First-principles data

Compound; Space group; Case; Theory; Remark; Electron effective mass [electron masses]; measured
CsCaP; P4/nmm; -; mBEEF; -; 0.60; -
Ga2SeS; P2/m; -1% uniaxial strain along [010]; DFT (PBEsol); doubtful; 0.36; -
RbKSnCl6; I-4; -; hybrid DFT (HSE06); -; 0.63; -
ScSb3Se4Te2; Cm; -2% uniaxial strain along [010]; DFT (LDA); -; 0.29; -
CdTe; P42/mnm; -; MVS; -; 0.18; CdTe (F-43m): electron mass 0.11 m_e (298 K)
Cl; Cmce; [100] axis strained uniaxially by +0.75%; r2SCAN+D3(BJ); -; 2.64; -
MgAl₂Se₂S₂; C2; -; hybrid DFT (HSE06); -; 0.24; -
C₇H₅IO₂; P2₁; pressurized to 4.5 GPa; DFT (LDA); -; 1.75; -
ZnTe; Pnma; pressurized to 2 GPa; DFT (r2SCAN); -; 0.22; ZnTe (phase not stated) at ambient pressure: electron mass 0.122 m_e (3.5 K, cyclotron resonance)
AlB₂N₃; C2/m; pressurized to 1.5 GPa; r2SCAN+rVV10; -; 0.63; -
KPF₆; R-3; applied [0001]–[11-20] shear of +3.6%; DFT (r2SCAN); -; 0.60; -
C₁₀H₁₄O₄Pd; P-1; -; hybrid DFT (HSE06); doubtful; 4.66; -